First-principles data

compound	case	theory	remark	initial-state O 1s binding energy relative to the average for oxygen in the defect-free film [eV]	initial-state O 1s core-level shift (CLS) from the same atom's binding energy in the pristine structure [eV]
non-crystalline Ga-Zn oxide of metal composition Ga:Zn = 1:5	O atom (bonded to 1 Ga and 2 Zn; 3.53 Å from the defect) at an O vacancy holding one H (charge +1; as H on metal; the missing O was bonded to 2 Ga and 1 Zn; nearest metals Ga at 1.9 Å, Ga at 2.0 Å, Zn at 2.6 Å, Zn at 3.0 Å and Zn at 3.4 Å)	DFT (r2SCAN)	not checked against measurements; a learned potential made the glass; without the cell's charged background, about 0.2 eV higher per unit of positive charge; with the core hole its sign may differ	0.26	0.42
amorphous mixed oxide of indium, gallium and zinc in the atomic proportions 3:1:2	O atom (bonded to 2 In and 2 Zn; 3.84 Å from the defect) at interstitial H (charge +1; as a hydroxyl; nearest metals In at 2.5 Å, Ga at 2.5 Å, In at 2.6 Å, In at 2.7 Å and Zn at 2.8 Å)	DFT (r2SCAN)	not checked against measurements; a learned potential made the glass; without the cell's charged background, about 0.2 eV higher per unit of positive charge; with the core hole its sign may differ	-0.23	0.04
non-crystalline In-Ga oxide of metal composition In:Ga = 1:5	O atom (bonded to 3 Ga; 3.14 Å from the defect) at an O vacancy (charge +2; the missing O was bonded to 1 In and 2 Ga; nearest metals Ga at 2.5 Å, In at 2.7 Å, In at 3.4 Å, Ga at 3.6 Å and Ga at 3.7 Å)	DFT (r2SCAN)	not checked against measurements; a learned potential made the glass; includes a lasting rearrangement of the glass; without the cell's charged background, about 0.2 eV higher per unit of positive charge; with the core hole its sign may differ	0.58	-0.18
non-crystalline In-Ga oxide of metal composition In:Ga = 1:2	O atom (bonded to 3 Ga; 2.74 Å from the defect) at an O vacancy holding one H (charge -1; as H on metal; the missing O was bonded to 1 In and 2 Ga; nearest metals Ga at 1.8 Å, In at 2.1 Å, Ga at 2.4 Å, In at 3.0 Å and Ga at 3.6 Å)	DFT (r2SCAN)	not checked against measurements; a learned potential made the glass; it may ionize in a larger cell; metals trap two of the electrons, and in HSE06 such forms are almost never as stable as charge +1; without the cell's charged background, about 0.2 eV higher per unit of positive charge; with the core hole its sign may differ	-0.25	-0.11
amorphous mixed oxide of indium, gallium and zinc in the atomic proportions 1:1:2	O atom (bonded to 2 Ga and 1 Zn; 3.81 Å from the defect) at an O vacancy holding one H (charge +1; as H on metal; the missing O was bonded to 1 In and 2 Zn; nearest metals Zn at 1.9 Å, Zn at 1.9 Å, In at 2.8 Å, Ga at 3.2 Å and Ga at 3.4 Å)	DFT (r2SCAN)	not checked against measurements; a learned potential made the glass; without the cell's charged background, about 0.2 eV higher per unit of positive charge; with the core hole its sign may differ	0.62	0.05
amorphous mixed oxide of indium, gallium and zinc in the atomic proportions 5:1:6	O atom (bonded to 1 In and 4 Zn; to 2 In and 2 Zn without the defect; 3.71 Å from the defect) at interstitial H (charge -1; as a hydroxyl; nearest metals Zn at 2.2 Å, Zn at 2.4 Å, In at 2.5 Å, Zn at 2.7 Å and In at 2.7 Å)	DFT (r2SCAN)	not checked against measurements; a learned potential made the glass; it may ionize in a larger cell; metals trap two of the electrons, and in HSE06 such forms are almost never as stable as charge +1; without the cell's charged background, about 0.2 eV higher per unit of positive charge; with the core hole its sign may differ	-0.01	-0.28
amorphous mixed oxide of indium, gallium and zinc in the atomic proportions 2:1:2	O atom (bonded to 3 In and 1 Zn; 3.45 Å from the defect) at an O vacancy (charge 0; the missing O was bonded to 2 In and 2 Ga; nearest metals In at 1.9 Å, Ga at 2.1 Å, Ga at 2.2 Å, In at 2.4 Å and Zn at 2.9 Å)	DFT (r2SCAN)	not checked against measurements; a learned potential made the glass; it may ionize in a larger cell; with the core hole its sign may differ	-0.34	-0.09
amorphous mixed oxide of indium, gallium and zinc in the atomic proportions 1:1:4	O atom (bonded to 1 In, 1 Ga and 1 Zn; 2.69 Å from the defect) at an O vacancy holding two H (charge +2; as one H on metal and a hydroxyl; the missing O was bonded to 2 In and 2 Zn; nearest metals In at 1.9 Å, Zn at 2.1 Å, Zn at 2.2 Å, Ga at 3.1 Å and In at 3.2 Å)	DFT (r2SCAN)	not checked against measurements; a learned potential made the glass; without the cell's charged background, about 0.2 eV higher per unit of positive charge; with the core hole its sign may differ	-0.25	-0.12
amorphous form of Ga2O3	O atom (bonded to 3 Ga; 3.07 Å from the defect) at an O vacancy (charge 0; the missing O was bonded to 3 Ga; nearest metals Ga at 1.5 Å, Ga at 1.6 Å, Ga at 2.1 Å, Ga at 3.2 Å and Ga at 3.4 Å)	DFT (r2SCAN)	not checked against measurements; a learned potential made the glass; with the core hole its sign may differ	0.61	0.25
amorphous mixed oxide of indium, gallium and zinc in the atomic proportions 1:4:1	O atom (bonded to 2 In, 1 Ga and 1 Zn; 3.37 Å from the defect) at an O vacancy holding one H (charge -1; as H on metal; the missing O was bonded to 2 Ga and 1 Zn; nearest metals Ga at 1.5 Å, Ga at 1.5 Å, Zn at 2.1 Å, Zn at 3.5 Å and Zn at 3.6 Å)	DFT (r2SCAN)	not checked against measurements; a learned potential made the glass; metals trap two of the electrons, and in HSE06 such forms are almost never as stable as charge +1; without the cell's charged background, about 0.2 eV higher per unit of positive charge; with the core hole its sign may differ	-0.53	-0.02
amorphous In-Ga-Zn oxide (In:Ga:Zn = 4:1:1)	O atom (bonded to 1 In, 1 Ga and 1 Zn; to 2 In, 1 Ga and 1 Zn without the defect; 2.86 Å from the defect) at an O vacancy (charge +2; the missing O was bonded to 2 In and 1 Ga; nearest metals In at 2.5 Å, Ga at 2.6 Å, In at 2.6 Å, In at 3.2 Å and In at 3.5 Å)	DFT (r2SCAN)	not checked against measurements; a learned potential made the glass; without the cell's charged background, about 0.2 eV higher per unit of positive charge; with the core hole its sign may differ	-0.01	-0.09
non-crystalline Ga-Zn oxide of metal composition Ga:Zn = 1:1	O atom (bonded to 3 Ga; 2.50 Å from the defect) at interstitial H (charge -1; as H on metal; nearest metals Zn at 1.6 Å, Ga at 2.1 Å, Ga at 2.4 Å, Zn at 3.0 Å and Zn at 3.1 Å)	DFT (r2SCAN)	not checked against measurements; a learned potential made the glass; usually not the lowest form at this charge; without the cell's charged background, about 0.2 eV higher per unit of positive charge; with the core hole its sign may differ	0.28	-0.22
non-crystalline Ga-Zn oxide of metal composition Ga:Zn = 2:1	O atom (neighbours Ga at 1.80 Å (which has 4 O), Ga at 1.91 Å (5 O), Ga at 1.96 Å (4 O); 2.47 Å from the defect) at an O vacancy holding two H (charge 0; as two H on metals; the missing O was bonded to 2 Ga and 1 Zn; nearest metals Ga at 1.7 Å, Zn at 1.8 Å, Ga at 2.1 Å, Ga at 3.0 Å and Ga at 3.3 Å)	DFT (r2SCAN)	not checked against measurements; a learned potential made the glass; with the core hole its sign may differ	-0.21	-0.64
amorphous In-Ga oxide (In:Ga = 3:1)	O atom (bonded to 3 In and 1 Ga; 3.43 Å from the defect) at an O vacancy holding two H (charge 0; as two H on metals; the missing O was bonded to 3 In and 1 Ga; nearest metals Ga at 2.1 Å, In at 2.2 Å, In at 2.2 Å, In at 2.3 Å and In at 3.6 Å)	DFT (r2SCAN)	not checked against measurements; a learned potential made the glass; with the core hole its sign may differ	0.16	0.01
amorphous In-Ga-Zn oxide (In:Ga:Zn = 2:3:1)	O atom (bonded to 1 In and 2 Ga; 2.98 Å from the defect) at an O vacancy (charge +2; the missing O was bonded to 1 In and 2 Ga; nearest metals Ga at 1.9 Å, Ga at 2.3 Å, In at 2.5 Å, In at 3.0 Å and Ga at 3.2 Å)	DFT (r2SCAN)	not checked against measurements; a learned potential made the glass; without the cell's charged background, about 0.2 eV higher per unit of positive charge; with the core hole its sign may differ	0.20	0.69
non-crystalline Ga-Zn oxide of metal composition Ga:Zn = 5:1	O atom (bonded to 2 Ga and 1 Zn; 3.16 Å from the defect) at an O vacancy holding one H (charge -1; as H on metal; the missing O was bonded to 3 Ga; nearest metals Ga at 1.6 Å, Ga at 1.7 Å, Ga at 2.1 Å, Ga at 3.2 Å and Ga at 3.6 Å)	DFT (r2SCAN)	not checked against measurements; a learned potential made the glass; metals trap two of the electrons; without the cell's charged background, about 0.2 eV higher per unit of positive charge; with the core hole its sign may differ	-0.20	-0.10
amorphous mixed oxide of indium, gallium and zinc in the atomic proportions 2:1:3	O atom (bonded to 1 In, 1 Ga and 2 Zn; 2.70 Å from the defect) at an O vacancy holding one H (charge +1; as H on metal; the missing O was bonded to 3 In and 1 Zn; nearest metals In at 2.0 Å, Zn at 2.3 Å, In at 2.4 Å, In at 2.5 Å and Zn at 2.8 Å)	DFT (r2SCAN)	not checked against measurements; a learned potential made the glass; without the cell's charged background, about 0.2 eV higher per unit of positive charge; with the core hole its sign may differ	0.51	0.07
non-crystalline In-Zn oxide of metal composition In:Zn = 5:1	O atom (bonded to 4 In; 3.59 Å from the defect) at an O vacancy holding two H (charge +2; as one H on metal and a hydroxyl; the missing O was bonded to 3 In; nearest metals In at 1.9 Å, In at 2.2 Å, In at 2.7 Å, In at 3.1 Å and In at 3.3 Å)	DFT (r2SCAN)	not checked against measurements; a learned potential made the glass; without the cell's charged background, about 0.2 eV higher per unit of positive charge; with the core hole its sign may differ	0.24	0.05
amorphous In-Ga-Zn oxide (In:Ga:Zn = 5:1:3)	O atom (neighbours Zn at 1.93 Å (which has 3 O), Zn at 2.05 Å (5 O), Ga at 2.06 Å (5 O), In at 2.19 Å (5 O); 2.49 Å from the defect) at an O vacancy holding one H (charge +1; as H on metal; the missing O was bonded to 1 In, 1 Ga and 1 Zn; nearest metals Ga at 1.7 Å, Zn at 1.8 Å, In at 2.3 Å, Zn at 3.4 Å and In at 3.5 Å)	DFT (r2SCAN)	not checked against measurements; a learned potential made the glass; without the cell's charged background, about 0.2 eV higher per unit of positive charge; with the core hole its sign may differ	0.21	0.41
non-crystalline In-Ga oxide of metal composition In:Ga = 2:1	O atom (neighbours Ga at 1.92 Å (which has 6 O), Ga at 1.97 Å (5 O), In at 2.06 Å (5 O); 2.52 Å from the defect) at an O vacancy (charge 0; the missing O was bonded to 2 In and 1 Ga; nearest metals Ga at 1.5 Å, In at 1.9 Å, In at 2.4 Å, In at 3.2 Å and Ga at 3.3 Å)	DFT (r2SCAN)	not checked against measurements; a learned potential made the glass; with the core hole its sign may differ	-0.31	0.44
non-crystalline In-Zn oxide of metal composition In:Zn = 1:5	O atom (bonded to 1 In and 3 Zn; 3.86 Å from the defect) at interstitial H (charge +1; as a hydroxyl; nearest metals Zn at 2.4 Å, Zn at 2.5 Å, Zn at 2.5 Å, Zn at 2.6 Å and Zn at 2.6 Å)	DFT (r2SCAN)	not checked against measurements; a learned potential made the glass; includes a lasting rearrangement of the glass; without the cell's charged background, about 0.2 eV higher per unit of positive charge; with the core hole its sign may differ	-0.30	-0.16
amorphous mixed oxide of indium, gallium and zinc in the atomic proportions 10:1:1	O atom (neighbours Ga at 1.85 Å (which has 4 O), Zn at 1.96 Å (4 O), In at 2.17 Å (6 O), In at 2.43 Å (4 O); 3.01 Å from the defect) at an O vacancy with one H 2.5 Å away (charge -1; as H on metal; the missing O was bonded to 3 In and 1 Ga; the metals nearest to the vacant site are Ga at 1.6 Å, In at 2.1 Å, In at 2.2 Å, In at 2.4 Å and In at 3.6 Å)	DFT (r2SCAN)	not checked against measurements; a learned potential made the glass; the structure isn't a minimum in HSE06; metals trap two of the electrons, and in HSE06 such forms are almost never as stable as charge +1; without the cell's charged background, about 0.2 eV higher per unit of positive charge; with the core hole its sign may differ	0.10	-0.49
amorphous mixed oxide of indium, gallium and zinc in the atomic proportions 3:1:1	O atom (bonded to 1 In and 2 Ga; to 2 In and 2 Ga without the defect; 2.99 Å from the defect) at an O vacancy holding two H (charge 0; as two H on metals; the missing O was bonded to 2 In and 1 Ga; nearest metals In at 1.8 Å, Ga at 2.0 Å, In at 2.9 Å, Zn at 3.1 Å and In at 3.3 Å)	DFT (r2SCAN)	not checked against measurements; a learned potential made the glass; includes a lasting rearrangement of the glass; with the core hole its sign may differ	0.69	0.08
non-crystalline In-Zn oxide of metal composition In:Zn = 2:1	O atom (bonded to 4 In; 3.34 Å from the defect) at an O vacancy holding one H (charge -1; as H on metal; the missing O was bonded to 3 In; nearest metals In at 1.7 Å, In at 1.9 Å, In at 2.2 Å, In at 3.3 Å and In at 3.7 Å)	DFT (r2SCAN)	not checked against measurements; a learned potential made the glass; it may ionize in a larger cell; metals trap two of the electrons, and in HSE06 such forms are almost never as stable as charge +1; without the cell's charged background, about 0.2 eV higher per unit of positive charge; with the core hole its sign may differ	-0.11	-0.16